Computed values

- (11-20) rhombohedral AgCuF₆ surface (R-3), 5.2 Å film: HISS electron affinity (EA) 8.74 eV
- (001) cubic CoPSe surface (P2₁3), 8.3 Å film: r2SCAN+rVV10 electron affinity (EA) 4.90 eV
- PdGeSe4 (P2/m), sheet, 2 layers: r2SCAN+D3(BJ) electron affinity (EA) 5.44 eV
- HfS₃Se₃Sn₂, lead dopant on a tin site (next to 4 S and 2 Se) in a sheet, 16.7% Pb: GGA-PBEsol electron affinity (EA) 5.79 eV
- (010) orthorhombic N₃ScY₂ surface (Immm), 7.1 Å film: GGA-PBEsol electron affinity (EA) 3.12 eV
- (010) monoclinic AsNa₂Tl surface (P2₁/m), 6.8 Å film: r2SCAN+D4 electron affinity (EA) 2.74 eV
- InGaNAs (P3m1), (11-20) surface, 7.5 Å film: WC electron affinity (EA) 4.50 eV
- (100) orthorhombic Ag₂CaGeS₄ surface (I222), 16.9 Å film: r²SCAN electron affinity (EA) 4.49 eV
- (100) tetragonal Br₂Cl₄Cs₂Te surface (I4/mmm), 11.3 Å film: HSEsol electron affinity (EA) 3.59 eV
- (001) cubic HNa surface (Fm-3m), 7.2 Å film: GGA-PBEsol electron affinity (EA) 0.94 eV
- monoclinic Ga₄S₂SeTe (Pm), two-dimensional (2D) nanosheet, 1 layer: HISS (remark: doubtful) electron affinity (EA) 3.45 eV
- (11-20) rhombohedral MgMnO₆Sc₂ surface (R-3), 10.5 Å film: r²SCAN electron affinity (EA) 4.28 eV
- CdAl4Sb4S (R3m), (11-20) surface, 6.5 Å film: r²SCAN electron affinity (EA) 4.65 eV
- O₄PtSn, neutral oxygen monovacancy (next to 1 Pt and 2 Sn) in a sheet, 36-atom cell: HSEsol (remark: doubtful) electron affinity (EA) 5.07 eV
- Ga2AlAs3 (Cc), (010) surface, 3.5 Å film: r²SCAN electron affinity (EA) 3.25 eV
- (010) monoclinic CdMgTe₂ surface (Cm), 9.2 Å film: HSE electron affinity (EA) 3.34 eV
- (11-20) rhombohedral Ba₂BiI surface (R-3m), 12.6 Å film: HSE electron affinity (EA) 2.33 eV
- (001) orthorhombic InNiO₃ surface (Pnma), 10.2 Å film: HSE (remark: doubtful) electron affinity (EA) 6.11 eV
- (11-20) trigonal BiGeLiTe₃ surface (P3m1), 8.5 Å film: LAK electron affinity (EA) 3.60 eV
- (001) monoclinic MnO₄Ti surface (P2/c), 4.9 Å film: GGA-PBEsol (remark: not the ground state) electron affinity (EA) 5.79 eV
- (010) monoclinic Ag₄Se₄Si surface (Cm), 13.2 Å film: r2SCAN+D3(BJ) electron affinity (EA) 5.55 eV
- CsTlF2 (C2/m), (010) surface, 8.3 Å film: GGA-PBEsol electron affinity (EA) 1.33 eV
- AgNbRb₂S₄, (010)-oriented slab, about 14 Å thick, with Te for the outermost S: vdW-DF-cx electron affinity (EA) 3.44 eV
- (100) tetragonal Cd₂Hg₂MgSe₅ surface (I-4m2), 6.5 Å film: HSE electron affinity (EA) 4.07 eV